Simulation summary

compound, space group, system, method, remark, result
cubic Laves phase lanthanum dialuminide, Fd-3m, -, DFT-LDA, -, D(E) averaged from about 0.2 eV below to about 0.2 eV above EF 0.647 states/eV per atom
orthorhombic TaVO4, Cmmm, keeping the TaWO4 lattice, DFT (PBEsol), -, D(E) averaged from about 0.2 eV below to about 0.2 eV above EF 0.546 states/eV per atom; spin polarisation near the Fermi level 75.73 %; maximum local spin moment 1.431 μ_B
SnGe, Pmm2, "-3% uniaxial strain along [010], other dimensions held", LDA+SOC, doubtful, D(E) averaged from about 0.2 eV below to about 0.2 eV above EF 0.102 states/eV per atom
orthorhombic CoAgSi2, Pmc21, "(100) plane strained biaxially by -3%, remaining dimensions unchanged", DFT (r2SCAN), -, D(E) averaged from about 0.2 eV below to about 0.2 eV above EF 0.315 states/eV per atom
1T-platinum(IV) selenide, -, at a pressure of 3 GPa, vdW-DF-cx, -, D(E) averaged from about 0.2 eV below to about 0.2 eV above EF 0.256 states/eV per atom
tetragonal ordered Hf0.4Zr0.2Ti0.4N, I4/mmm, -, WC, -, D(E) averaged from about 0.2 eV below to about 0.2 eV above EF 0.379 states/eV per atom
hexagonal Na2LiBiO4, P-6m2, -, DFT (r2SCAN), doubtful, D(E) averaged from about 0.2 eV below to about 0.2 eV above EF 0.294 states/eV per atom
rhombohedral ordered In0.5Ga0.5Sb, R-3m, -, DFT (r2SCAN), -, D(E) averaged from about 0.2 eV below to about 0.2 eV above EF 0.578 states/eV per atom; Fermi-surface average of vF 8.820 10⁵ m/s
HfZrSi2, P21/m, -, DFT (PBE), -, D(E) averaged from about 0.2 eV below to about 0.2 eV above EF 0.242 states/eV per atom
Ge2Ga2S5, P-3m1, -, rev-vdW-DF2, -, D(E) averaged from about 0.2 eV below to about 0.2 eV above EF 0.096 states/eV per atom
monoclinic TiSnWSe6, Cm, -, PBE+D3(BJ), -, D(E) averaged from about 0.2 eV below to about 0.2 eV above EF 0.422 states/eV per atom
rock-salt LaS, Fm-3m, -, DFT-LDA, -, D(E) averaged from about 0.2 eV below to about 0.2 eV above EF 0.534 states/eV per atom; Fermi-surface average of vF 7.353 10⁵ m/s
monoclinic HfNiGe2Si2, C2, -, DFT-LDA, -, D(E) averaged from about 0.2 eV below to about 0.2 eV above EF 0.495 states/eV per atom
VS2, Imma, -, DFT (r2SCAN), -, D(E) averaged from about 0.2 eV below to about 0.2 eV above EF 0.269 states/eV per atom; spin polarisation near the Fermi level 100 %; maximum local spin moment 1.095 μ_B
orthorhombic ordered NiGe0.5Si0.5, Pmc21, "(001) plane strained biaxially by +2.4%, remaining dimensions unchanged", DFT (PBEsol), -, D(E) averaged from about 0.2 eV below to about 0.2 eV above EF 0.312 states/eV per atom; strain energy 14.91 meV atom⁻¹; mean in-plane normal stress in the tension-positive convention 7.834 GPa
β1-Cu3Al, -, keeping the Ni3Al lattice, DFT (r2SCAN), -, D(E) averaged from about 0.2 eV below to about 0.2 eV above EF 0.244 states/eV per atom; Fermi-surface average of vF 12.50 10⁵ m/s